Formula	Symmetry	Case	Method	Hole effective mass (harmonic mean over directions) [m₀]
KTlO	C2/m	uniaxial strain ε = +0.8% along [100]	N12	1.721